Calculated properties

Formula	Symmetry	Theory	Remark	Optical absorption edge at 1 μm⁻¹ (direct transitions only) [eV]	Calculated offset of the absorption onset above the band gap [eV]	Optical absorption edge at 10 μm⁻¹ (direct transitions only) [eV]	α_direct at λ = 589 nm [per μm]	Photovoltaic efficiency limit of a 0.5 μm film from direct optical transitions [%]
FrDyCdSe3	Cmcm	r2SCAN+rVV10 shifted to the HSE06 gap	4f levels left out	3.07	0.11	3.58	0.00	3.9